Calculated properties

crystal	symmetry	case	functional	remark	result	experiment
TaMoC$_2$	Imm2, no. 44	tungsten on the tantalum site ($\mathrm{W_{Ta}}$), x_W = 12.5%	GGA-PBEsol	-	density of states within about 0.4 eV of the Fermi energy 0.477 states/eV per atom	-
TaSiAs	P4/nmm, no. 129	aluminum on the silicon site ($\mathrm{Al_{Si}}$), 1-in-8 replacement	GGA-PBEsol	-	density of states within about 0.4 eV of the Fermi energy 0.241 states/eV per atom	-
TaCuS$_2$	P6$_3$mc, no. 186	zirconium on the tantalum site ($\mathrm{Zr_{Ta}}$), 1-in-8 replacement	revPBE	doubtful: it includes the strain energy of another functional's geometry	substitution energy E$_{sub}$ -1.32 eV	-
Co$_2$ZnSn	P4/mmm, no. 123	-	GGA-PBE	-	density of states within about 0.2 eV of the Fermi energy 0.591 states/eV per atom; ⟨v$_F$⟩ 2.957 10⁵ m/s; spin polarization ratio near the Fermi energy 17.79 %; largest single-site spin moment (m$_{max}$) 0.257 μB	-
TiNiS$_2$	Imm2, no. 44	(010) face, 16.9-Å-thick slab	r²SCAN	doubtful: it includes the strain energy of another functional's geometry	surface energy 1.47 J/m^2	-
HfNi$_2$Si$_2$	I4/mmm, no. 139	(100) face, 5.6-Å-thick slab	PET-OMAD-S (machine-learned potential)	-	surface energy 2.28 J/m^2	-
ordered Ge$_{0.25}$Si$_{0.75}$	R3, no. 146	arsenic on the germanium site ($\mathrm{As_{Ge}}$) (site 2 of 3), 1-in-6 replacement	PET-OMAD-S (machine-learned potential)	-	substitution energy E$_{sub}$ 0.37 eV	-
RuFe$_2$Pd	P4/mmm, no. 123	-	GGA-PBEsol	not the ground state	length of lattice vector a 2.973 Å; lattice parameter c 5.884 Å; ρ 10.19 g/cm^3; average nearest-neighbor distance 2.544 Å; min. internuclear distance 2.522 Å	-
monoclinic hafnium dioxide	-	(010) face, 7.8-Å-thick slab	RPBE	-	valence band maximum below the vacuum level 3.64 eV	-
Au$_5$Ag	-	slab cut parallel to the (100) plane, approx. thickness: 14 Å, orientation: {111} (parent cubic basis)	PBEsol+SOC	-	density of states within about 0.2 eV of the Fermi energy 0.308 states/eV per atom	-
Sn2Pb6Se5Te2S	Pm	-	PET-OMat-S (machine-learned potential)	-	atomic volume 31.1 Å3/atom	-
γ′-NbCo$_3$	-	-	GGA-PBE	-	density of states within about 0.2 eV of the Fermi energy 0.963 states/eV per atom; ⟨v$_F$⟩ 2.689 10⁵ m/s	-
CoNi$_2$Si$_6$	Immm, no. 71	-	GGA-PBEsol	-	density of states within about 0.2 eV of the Fermi energy 0.145 states/eV per atom	-
ε-cobalt monosilicide	-	(001) face, 4.4-Å-thick slab	GGA-PBEsol	-	work function 4.71 eV	CoSi (P213): work function = 4.87 eV (polycrystal)
chalcopyrite cadmium germanium diarsenide	-	(110) face, 4.2-Å-thick slab	PW91	doubtful: it includes the strain energy of another functional's geometry	surface energy 0.42 J/m^2	-
YScN$_2$	P4/mmm, no. 123	carbon on the nitrogen site ($\mathrm{C_{N}}$) (next to 4 Sc and 2 Y), 1-in-16 replacement	GGA-PBEsol	-	length of lattice vector a 3.326 Å; lattice parameter c 4.672 Å; mean dopant–neighbour distance over the 6 closest atoms 2.364 Å; ΔV$_{atom}$/V$_{atom}$ 0.652 %	-
6R-tantalum disulphide	-	two-dimensional structure, 1 ML	PBE+D3(BJ)	-	energy of cleavage 0.68 J/m^2	-
ordered NbW$_{0.5}$Mo$_{0.5}$	P2/m, no. 10	-	PET-OMat-S (machine-learned potential)	-	G$_{Hill}$ 59.37 GPa; E$_{Hill}$ 163.5 GPa; polycrystalline Poisson's ratio ν (Hill average) 0.377	-
Mg$_2$CdZn$_3$O$_6$	Cm, no. 8	-	GGA-PBEsol	doubtful	direction-averaged optical dielectric constant 4.438; polarization-averaged long-wavelength refractive index 2.107	-
ordered Ta$_{1.5}$Nb$_{0.5}$O$_5$	Amm2, no. 38	-	GGA-PBE	-	computed largest energy gap near the Fermi level 2.666 eV; computed HOMO-LUMO energy gap ΔE$_{HL}$ 2.666 eV	-
IrCo$_2$Ni	Pmmm, no. 47	-	PW91	not the ground state	computed bandgap 0.00 eV	-
CuAu-type NiPt	-	(110) face, 9.5-Å-thick slab	GGA-PBEsol	-	total magnetic moment per atom 0.57 Bohr magnetons per atom	-
ordered Ta$_{0.5}$Nb$_{0.5}$C	P-6m2, no. 187	(11-20) face, 7.6-Å-thick slab	GGA-PBEsol	-	work function 3.88 eV	-
Hg$_3$Te$_2$Br$_2$	I2$_1$3, no. 199	neutral bromine antisite on the tellurium site ($\mathrm{Br_{Te}}$), periodic cell with 28 atoms	GGA-PBEsol	-	mean outward relaxation of the nearest neighbours around the defect 0.252 Å; max. displacement of host atoms 0.489 Å	-